First-principles data

According to ωB97M-V/SMD//B3LYP-D4, the INT2 structure on the aqueous-phase pathway for Mo–O scission of MoO<sub>2</sub>(OH)-OMoO<sub>2</sub>OH (a molecular model of MoO<sub>3</sub>) by the HF<sub>2</sub>⁻ anion (2 further explicit waters, etchant at 1 mol/L, a path on which the metal first binds the new group; at this point: with the bond whole and a new group other than water on the metal) has a WBI(Mo–O_leaving) of 0.78, an intrinsic atomic orbital (IAO) charge on the Mo center of 1.94 e and a q<sub>IAO</sub>(leaving O) of -0.81 e. At the ωB97M-V/SMD//B3LYP-D4 level, the second transition state (TS2) in the mechanism by which H<sub>3</sub>PO<sub>4</sub> cleaves the Mo–O bond of MoO<sub>2</sub>(OH)-OMoO<sub>2</sub>OH (a cluster representing MoO<sub>3</sub>) in water (2 further explicit waters, etchant at 1 mol/L, a path on which the metal first binds the new group; at this point: H transfer) shows a WBI(Mo–O_leaving) of 0.22, an intrinsic atomic orbital (IAO) charge on the Mo center of 1.88 e and a q<sub>IAO</sub>(leaving O) of -0.81 e.